- sodium bismuth disulfide (P2/c): r2SCAN+rVV10 density 5.30 g/cm³, energy above competing phases 12 meV/atom, cohesive energy 3.34 eV/atom
- Tl2Ca2HfTa2O10 (P21/c): r²SCAN formation energy -2.95 eV per atom